Calculated properties

- Pd-Cu compound Pd$_4$Cu (I4/mmm, tetragonal): vdW-DF-C09 density of states within about 0.4 eV of the Fermi level 1.513 states/eV per atom
- Ca-Cu-In compound CaCu$_4$In (F-43m, cubic), neutral vacant Cu site, 24-atom cell: r2SCAN density of states within about 0.4 eV of the Fermi level 0.429 states/eV per atom
- Ca-Pd-Au compound CaPd$_2$Au$_4$ (I4/mmm, tetragonal): rev-vdW-DF2 density of states within about 0.4 eV of the Fermi level 0.379 states/eV per atom
- Ir-Al compound IrAl$_3$ (P6$_3$/mmc, hexagonal), Pb atom occupying an Al lattice site (3-fold site), 16.7% Pb: LDA density of states within about 0.4 eV of the Fermi level 0.295 states/eV per atom
- AlIn$_2$N$_2$As (P3m1, trigonal), Si atom occupying an As lattice site, 1 in 4: LDA density of states within about 0.4 eV of the Fermi level 0.121 states/eV per atom
- Mg2LaPt (Cmcm): LDA density of states within about 0.4 eV of the Fermi level 0.591 states/eV per atom
- C15 Al$_2$Tb: mBEEF density of states within about 0.4 eV of the Fermi level 1.656 states/eV per atom, spin polarisation near the Fermi level -73.29 %, largest spin moment on one atom 5.895 μB
- Sc2Pt10SiGe (I4/mmm): OFR2 density of states within about 0.4 eV of the Fermi level 0.374 states/eV per atom